DFT results

Mg$_2$Zn$_3$Te$_5$ (010) surface (R3m, rhombohedral), slab thickness = 4.4 Å by PBE+D3 → surface energy 0.38 J/m²
HfSn2Te6, sheet by r²SCAN → density of states within about 0.4 eV of the Fermi level 0.311 states/eV per atom
Ag2Li4BiSb (P4/nmm) by GGA-PBEsol → lattice constant a 4.333 Å, lattice constant c 15.11 Å
monoclinic Zn₄SSeTe₂ (Cm, monoclinic), (010)-oriented surface, film thickness 10.4 Å by r²SCAN → ionization energy 5.75 eV
ScY2AlO6 (P-6m2), (11-20) surface, 5.3 Å film by r2SCAN+D3(BJ) → surface energy 1.49 J/m²
PtTe (R-3m), (10-11) surface, 13.5 Å film by PET-MAD-S 1.6 (machine-learned potential) → surface energy 0.81 J/m²
AlSb (110) surface (F$\bar{4}$3m, cubic), slab thickness = 11.0 Å by SCAN → electron affinity 4.30 eV; vs experiment: electron affinity 3.6 eV (single crystal, (110) face, 300 K)
Bi2Sb4Te9, neutral Te vacancy (site 8 of 9) in a sheet, 30-atom cell by PBE+D3(BJ) → electron affinity 4.29 eV
GeSi$_3$O$_8$ (010) surface (Cmmm, orthorhombic), slab thickness = 9.1 Å by PBEsol+D3(BJ) → surface energy 1.90 J/m²
MoCo$_2$B$_4$, (001) slab, approximately 12 Å thick, with Ru on the outermost Co sites by r²SCAN → density of states within about 0.2 eV of the Fermi level 0.324 states/eV per atom
TaRu$_3$ (Pm$\bar{3}$m, cubic), Fe atom occupying a Ru lattice site, 1 out of 24 by GGA-PBE → substitution energy 0.24 eV
GeSi7 (R3), neutral Si-on-Ge antisite, 32-atom cell by GFN1-xTB (tight binding) → density of states within about 0.4 eV of the Fermi level 0.240 states/eV per atom